Within r2SCAN, ZnCa2Si3 (010) in Fmmm, #69 (terminated by 0.5 Ca (out of 2 Ca) over ZnSi3) is found to have a work function Φ of 2.0 eV.

A random solid solution of Pb0.25Cd0.75S in P63mc, #186 was studied in r²SCAN+rVV10 (remark: The cell didn't keep the structure that is given, since its atoms moved up to 1.5 Å from their sites, so its values are those of a distorted form), where its E_form equals -0.7 eV/atom.

Paired Sn-on-Zn and Zn-on-Sn antisites in SnZnNi in F-43m, #216 (charge: 0) was studied in r2SCAN, where its antisite pair formation energy (nearby sites) equals 0.62 eV.

Within r2SCAN, Ga on Zr's site next to Sr on Zr's site in monoclinic ZrO2 in P21/c (remark: the host may rearrange around Ga_Zr–Sr_Zr(0); the host may rearrange around Sr_Zr(0)) is found to have a pairing energy (Ga_Zr^0 + Sr_Zr^0 ⇌ (Ga_Zr-Sr_Zr)^0, positive means attraction) of 1.36 eV.

The point defect Va_Ga in Ga7InO12 in P-1, #2 (2i site at (0.16, 0.67, 0.05), under the growth conditions most favorable for the defect) was studied in r²SCAN with HSE06 band edges, where its E_form at the VBM (q = +3) equals 1.99 eV, its E_form at the VBM (q = +2) equals 2.87 eV, its E_form at the VBM (q = +1) equals 4.16 eV, its E_form at the VBM (q = 0) equals 5.66 eV, its E_form at the VBM (q = -1) equals 7.93 eV and its E_form at the VBM (q = -2) equals 9.44 eV.

Within HSE06, a random alloy of Sc2S2.25Se0.75 in Fddd is found to have a calculated band-gap energy of 1.8 eV.

Within r²SCAN+rVV10, sulvanite NbCu3Te4 (100) (terminated by half a layer of Cu over 2 Te) is found to have a calculated surface gap of 1.07 eV.

O vacancy in Ba3In4O9 in R32 (site 9d at 0.46 0 0, in the growth that favours it most) was studied in r²SCAN with HSE06 band edges (remark: further charges may be stable; The perfect crystal gains by a distortion that a defect or a carrier set off in another calculation, so it is probably unstable at 0 K, and these numbers are for the undistorted form), where its formation energy with the Fermi level at midgap equals -0.84 eV.